{"compound": "Ta8Mg15SrN24", "space_group": "P1, triclinic", "system": "(010)-oriented surface", "method": "r²SCAN", "surface energy per unit area [J m-2]": 1.11}
{"compound": "Ni6Er3Si2", "space_group": "Im-3m, cubic", "system": "(211)-oriented surface, ISPIN = 1", "method": "r²SCAN", "surface energy per unit area [J m-2]": 1.99}
{"compound": "BiNiO5As", "space_group": "P21/c, monoclinic", "system": "(101)-oriented surface", "method": "r²SCAN+U", "surface energy per unit area [J m-2]": 0.67}
{"compound": "Pd4SiSb", "space_group": "Pnma, orthorhombic", "system": "(001)-oriented surface", "method": "r²SCAN", "surface energy per unit area [J m-2]": 0.89}
{"compound": "CoMoP2", "space_group": "P63/mmc, hexagonal", "system": "(10-12)-oriented surface, ISPIN = 1", "method": "r²SCAN", "surface energy per unit area [J m-2]": 2.00}
{"compound": "Ga2Au3Rb", "space_group": "Pnma, orthorhombic", "system": "(100)-oriented surface", "method": "r²SCAN", "surface energy per unit area [J m-2]": 0.60}
{"compound": "InZn2Sr2", "space_group": "C2/c, monoclinic", "system": "(31-1)-oriented surface", "method": "r²SCAN", "surface energy per unit area [J m-2]": 0.66}
{"compound": "RuNi2Ta", "space_group": "Cmcm, orthorhombic", "system": "(010)-oriented surface", "method": "r²SCAN", "surface energy per unit area [J m-2]": 2.57}
{"compound": "Ba2GeAs2", "space_group": "P21/c, monoclinic", "system": "(22-1)-oriented surface", "method": "r²SCAN+rVV10", "surface energy per unit area [J m-2]": 0.62}
{"compound": "BiPbPd2", "space_group": "Cm, monoclinic", "system": "(001)-oriented surface", "method": "r²SCAN", "surface energy per unit area [J m-2]": 0.52}
{"compound": "KEuAsSe3", "space_group": "P21/c", "system": "(11-1) surface", "method": "r²SCAN+rVV10", "surface energy per unit area [J m-2]": 0.39}
{"compound": "TlHo", "space_group": "Pm-3m, cubic", "system": "(111)-oriented surface", "method": "r²SCAN", "surface energy per unit area [J m-2]": 0.94}
{"compound": "NbTi4SiSb2", "space_group": "I4/mcm, tetragonal", "system": "(100)-oriented surface", "method": "r²SCAN", "surface energy per unit area [J m-2]": 1.54}
{"compound": "Ni6GaSi", "space_group": "P4/mmm", "system": "(112) surface", "method": "r²SCAN", "surface energy per unit area [J m-2]": 1.97}
{"compound": "CuHf2Ge4", "space_group": "Cmcm, orthorhombic", "system": "(010)-oriented surface", "method": "r²SCAN", "surface energy per unit area [J m-2]": 1.32}
{"compound": "Hg3ZnS4", "space_group": "P-43m", "system": "(310) surface", "method": "r²SCAN+rVV10", "remark": "perhaps lowered by a distortion", "surface energy per unit area [J m-2]": 0.43}
{"compound": "orthorhombic perovskite TiCaO3", "system": "(010)-oriented surface", "method": "r²SCAN", "surface energy per unit area [J m-2]": 1.29}
{"compound": "TaZr7N8", "space_group": "Fm-3m, cubic", "system": "(100)-oriented surface", "method": "r²SCAN", "surface energy per unit area [J m-2]": 1.58}
{"compound": "Sn2CdMgP4", "space_group": "I-4, tetragonal", "system": "(103)-oriented surface", "method": "r²SCAN", "remark": "may be polar", "surface energy per unit area [J m-2]": 0.84}
{"compound": "TlPdBa", "space_group": "Pbcm, orthorhombic", "system": "(001)-oriented surface", "method": "r²SCAN", "surface energy per unit area [J m-2]": 0.53}
{"compound": "ZnMo24W7", "space_group": "Fm-3m, cubic", "system": "(311)-oriented surface", "method": "r²SCAN", "surface energy per unit area [J m-2]": 3.35}
{"compound": "Cu3Te2", "space_group": "P4mm, tetragonal", "system": "(103)-oriented surface", "method": "r²SCAN", "surface energy per unit area [J m-2]": 0.25}
{"compound": "CrMo24W7", "space_group": "Fm-3m, cubic", "system": "(331)-oriented surface, ISPIN = 1", "method": "r²SCAN", "surface energy per unit area [J m-2]": 3.33}
{"compound": "Ir5Nb3", "space_group": "Cmmm, orthorhombic", "system": "(221)-oriented surface", "method": "r²SCAN", "surface energy per unit area [J m-2]": 2.44}
{"compound": "ordered In0.0625Ga1.9375O3", "space_group": "P1, triclinic", "system": "(110)-oriented surface", "method": "r²SCAN", "surface energy per unit area [J m-2]": 1.40}
{"compound": "SmNdTe3", "space_group": "Pnma, orthorhombic", "system": "(301)-oriented surface", "method": "r²SCAN+rVV10", "surface energy per unit area [J m-2]": 0.71}
{"compound": "Bi7Ni8CrY8", "space_group": "F-43m, cubic", "system": "(110)-oriented surface", "method": "r²SCAN", "surface energy per unit area [J m-2]": 1.17}
{"compound": "Nb4In3CoBi8O28", "space_group": "P2, monoclinic", "system": "(010)-oriented surface, ISPIN = 1", "method": "r²SCAN", "remark": "may be polar", "surface energy per unit area [J m-2]": 1.06}
{"compound": "WNi", "space_group": "P21/m", "system": "(11-1) surface, no spin", "method": "r²SCAN", "surface energy per unit area [J m-2]": 2.97}
{"compound": "IrOsSc2", "space_group": "Fm-3m, cubic", "system": "(311)-oriented surface", "method": "PBEsol", "surface energy per unit area [J m-2]": 2.31}
{"compound": "orthorhombic ScLaO3", "system": "(101)-oriented surface", "method": "r²SCAN", "surface energy per unit area [J m-2]": 1.42}
{"compound": "Mn2Pd4InSb", "space_group": "R-3m", "system": "(11-20) surface", "method": "r²SCAN", "surface energy per unit area [J m-2]": 1.04}